Compound  Case  Functional  Remark  Minimum S-Ru distance between adsorbate S and surface Ru [Å]
SF4 adsorbed on Ru(0001), with a quarter layer of O in hcp hollows (2×2)  coverage 0.99 per nm², intact  rev-vdW-DF2  at best metastable, as a reacted form is lower in r2SCAN+rVV10; a bond of the surface opens  2.37